{"compound": "(101) face of low cristobalite (SiO2) bearing 4.9 Cl atoms per nm²", "system": "etch step (*O)3SiCl + HF(g) → (*O)3SiF + HCl(g) (HF replacing Cl), 1.63 nm² cell", "method": "HSE06-D3(BJ)//r2SCAN+rVV10 with a ωB97M-V cluster correction", "remark": "not checked against measurements", "E_ads = E(surface + reactant) − E(surface) − E(reactant) [eV]": -0.18, "E(separated products) − E(separated reactants) [eV]": -0.48, "ΔE (separated reactants → adsorbed products) [eV]": -0.69, "energy required to desorb the volatile reaction product [eV]": 0.21}
{"compound": "H/Si(001)-(2×1)", "system": "reaction PH3(g) + H* → PH2* + H2(g) (exchange with a surface group; the two bonds swap partners) at a surface Si atom, 2.36 nm² cell", "method": "rev-vdW-DF2//r2SCAN+rVV10", "remark": "not checked against measurements", "adsorption energy before reaction, E(adsorbed) − E(separated) [eV]": -0.21, "energy of reaction between isolated reactants and isolated products [eV]": -0.31, "ΔE_rxn from the separated reactants to the adsorbed products, prior to desorption [eV]": -0.35, "energy needed to release the adsorbed product into the gas phase [eV]": 0.04}